wurtzite aluminum nitride, Y(Al)-O(N) pair, charge 0, spin 1/2, about C1 symmetry, nucleus: Al with 3 N at 1.90 to 1.92 Å and 1 O at 2.01 Å, with the most spin by HSE06 hybrid DFT (remark: this charge is never the stable one) => ²⁷Al quadrupolar coupling constant 9.71 MHz, quadrupolar asymmetry parameter ηQ 0.39, local spin population from Voronoi analysis 0.252 electrons, s contribution to the site's PAW-sphere spin magnetisation 0.024 electrons, net p-electron spin within the atom's projector augmented-wave sphere 0.044 electrons, atomic d spin population ρd (PAW sphere) 0.017 electrons
alpha-aluminum oxide, Tc(Al), charge +3, spin 1/2, about C1 symmetry, nucleus: Al with 6 O at 1.84 to 1.95 Å, 3.35 Å from the atom with the most spin by r²SCAN on HSE06 geometries (remark: the sign means little, as η is near 1) => ²⁷Al quadrupolar coupling constant -2.73 MHz